First-principles data

With r²SCAN, we obtain for W-for-Al substitution at the Σ5 (310)[001] symmetric tilt grain boundary in NiAl of CsCl type (replacing aluminum 1.9 Å from the grain-boundary plane, one solute atom for every 0.78 nm²) (remark: not checked against measurements) an E_seg relative to a substitutional site in bulk NiAl (negative if bound) of -0.41 eV.